Simulation summary

Crystal & Case & Functional & Remark & Result \\
\hline
free-standing 1T-PtS$_2$ ML with O$_2$ in place of one S atom & - & hybrid DFT (HSE06) & - & most stable charge with Fermi level in mid gap 0.00 e; only stable charge 0.00 e \\
polar orthorhombic (Pca21) Hf$_{0.5}$Zr$_{0.5}$O$_2$ with Dy on 18.8% of the cation sites and compensating vacancies on 4.69% of the O sites & fully relaxed, single Hf$_{13}$Zr$_{13}$Dy$_6$O$_{61}$ SQS & hybrid DFT (HSE06) & not checked against measurements; the polar phase is strongly distorted; a more distorted form of the stress-free polar phase is lower & mean optical permittivity 4.36 \\